DFT results

With r²SCAN+rVV10, we obtain for the band of the antisymmetric P-H stretch of PH2 bonded to Ge (one mode per cell) at the reacting site after the step PH3(g) → PH2* + H* (at the two atoms of one dimer (bare Ge and bare Ge)) on (2×1) reconstruction of clean Si(001) (2.4 nm² cell) (remark: the product may have lower forms) a mean length of the stretching bonds of 1.424 Å and a Cartesian force constant between the bond's two atoms (along the bond) of 19.6 eV/Å². With r²SCAN+rVV10, we obtain for the band of the O-H stretch of OH bonded to Si (one mode per cell) at the reacting site after the step O-H* + Hf(OMe)4 → O-Hf(OMe)3* + MeOH on α-cristobalite SiO2(101) surface with 4.9 single silanol groups per nm² (1.6 nm² cell) (remark: the product may have lower forms) a mean length of the stretching bonds of 0.962 Å and a Cartesian force constant between the bond's two atoms (along the bond) of 49.6 eV/Å².